| Crystal | Space group | Case | Method | Remark | Result |
|---|---|---|---|---|---|
| diamond cubic Si | - | N on a lattice site adjacent to Zn on a lattice site, net spin 1 μB at charge 0 and 0 μB at charge -1 | DD-r2SCAN + one-dimensional multiphonon theory with HSE06 coupling | from an extrapolated curve; near or past the s-wave limit, so it only shows fast capture; such values missed their lab check badly, and real capture can be far faster | direct NMP hole capture cross section, 300 K, charge state -1 1.2e-13 cm² |
| wurtzite GaN | P63mc | Li on Ga's site next to interstitial F, net spin 1 μB at charge 0 and 0 μB at charge -1 | DD-r2SCAN + one-dimensional multiphonon theory with HSE06 coupling | the same atoms are lower as another defect; such values missed their lab check badly, and real capture can be far faster | electron-capture cross section of the 0 charge state at 300 K, direct multiphonon process 2.3e-23 cm² |
| 4H-SiC | P63mc | Ru on Si's site, on the hexagonal site of Si, net spin 1 μB at charge +1 and 0 μB at charge 0 | r2SCAN + one-dimensional multiphonon theory with HSE06 coupling | such values missed their lab check badly, and real capture can be far faster | direct NMP hole capture cross section, 300 K, charge state 0 4.5e-18 cm² |
| orthorhombic HfO2 | Pca2_1, orthorhombic | Sc dopant on a Hf site, net spin 2 μB at charge +1 and 1 μB at charge 0 | r2SCAN + one-dimensional multiphonon theory with HSE06 coupling | the same atoms are lower as another defect; one charge would lose its carrier to a band; from an extrapolated curve; such values missed their lab check badly, and real capture can be far faster | direct NMP hole capture cross section, 300 K, charge state 0 4.7e-18 cm² |